Q: What does HSE06 give for a N-for-C substitution (site 1 of 3) in Ti$_{5}$ZrC$_{6}$ (space group P-3m1) (1/24 substitution)?
A: The substitutional energy is -2.30 eV.

Q: What does HSE06 give for Ti$_{4}$CN$_{2}$ (space group P1)?
A: The calculated VBM–CBM gap is 0.00 eV.

Task: estimate the r²SCAN+D3(BJ) result for Y6C3BrCl5 (space group Cm).
Answer: cell volume per atom 22.0 Å^3/atom

Task: estimate the r²SCAN+D3(BJ)-ATM result for a (100)-oriented ordered In$_{0.2}$Al$_{0.8}$P surface (space group I-4) (slab thickness = 4.4 Å).
Answer: surface energy 1.37 J m⁻²